DFT results

compound & case & method & remark & impurity segregation energy at its preferred segregation site, relative to its preferred site in bulk copper (negative if bound) [eV] \\
\hline
Mn at the Σ = 9 (221)[1-10] symmetric tilt grain boundary in fcc Cu & solute coverage 1.3 atoms/nm² & RPBE & the same calculation in r2SCAN missed its lab check & -0.04 \\